When Ni2Sc2Zn [P4/mbm, #127] is calculated with r2SCAN, the width of the photon-energy range with hyperbolic dispersion is 0.00 eV and the average interband dielectric loss factor ε″ over the 800–2500 nm band is 45. We ran r2SCAN on LiRh3Cd4 [I4/mmm] and found that its width of the photon-energy range with hyperbolic dispersion is 0.00 eV and its average interband dielectric loss factor ε″ over the 800–2500 nm band is 28. We ran r2SCAN on Pd4BiSb [C2/m] and found that its width of the photon-energy range with hyperbolic dispersion is 0.00 eV and its average interband dielectric loss factor ε″ over the 800–2500 nm band is 28. When BaAu4In3 [P4/mmm] is calculated with r2SCAN, the width of the photon-energy range with hyperbolic dispersion is 0.00 eV and the average interband dielectric loss factor ε″ over the 800–2500 nm band is 48. When CaPtCu [Imma] is calculated with r2SCAN, the width of the photon-energy range with hyperbolic dispersion is 0.00 eV and the average interband dielectric loss factor ε″ over the 800–2500 nm band is 38. We ran r2SCAN on Ta4CuB [P4/mcc] and found that its width of the photon-energy range with hyperbolic dispersion is 0.00 eV and its average interband dielectric loss factor ε″ over the 800–2500 nm band is 44. We ran r2SCAN on CaGaIrZn [Amm2, #38] and found that its width of the photon-energy range with hyperbolic dispersion is 0.00 eV and its average interband dielectric loss factor ε″ over the 800–2500 nm band is 40. We ran r2SCAN+rVV10 on PdSnTe3 [P2_1/m, #11] and found that its width of the photon-energy range with hyperbolic dispersion is 0.00 eV and its average interband dielectric loss factor ε″ over the 800–2500 nm band is 32. When Mg2PdPt [I4/mmm, #139] is calculated with r2SCAN, the width of the photon-energy range with hyperbolic dispersion is 0.00 eV and the average interband dielectric loss factor ε″ over the 800–2500 nm band is 29. We ran r2SCAN on Ag2IrZn8 [Immm, #71] and found that its width of the photon-energy range with hyperbolic dispersion is 0.00 eV and its average interband dielectric loss factor ε″ over the 800–2500 nm band is 33. When CuHf3Ni8 [R3m, #160] is calculated with r2SCAN, the width of the photon-energy range with hyperbolic dispersion is 0.00 eV and the average interband dielectric loss factor ε″ over the 800–2500 nm band is 52. When Nb3Rh2Pt3 [Pmmm] is calculated with r2SCAN, the width of the photon-energy range with hyperbolic dispersion is 0.00 eV and the average interband dielectric loss factor ε″ over the 800–2500 nm band is 45. When In4MgRh [Pmma, #51] is calculated with r2SCAN, the width of the photon-energy range with hyperbolic dispersion is 0.00 eV and the average interband dielectric loss factor ε″ over the 800–2500 nm band is 41. When YNi4Ga6 [P-6m2] is calculated with r2SCAN, the width of the photon-energy range with hyperbolic dispersion is 0.00 eV and the average interband dielectric loss factor ε″ over the 800–2500 nm band is 43. We ran r2SCAN on As2Mg2Rh5Zn [P4/mbm, #127] and found that its width of the photon-energy range with hyperbolic dispersion is 0.00 eV and its average interband dielectric loss factor ε″ over the 800–2500 nm band is 38. When AgAu3Ca2Sn4 [P-4m2, #115] is calculated with r2SCAN, the width of the photon-energy range with hyperbolic dispersion is 0.00 eV and the average interband dielectric loss factor ε″ over the 800–2500 nm band is 27.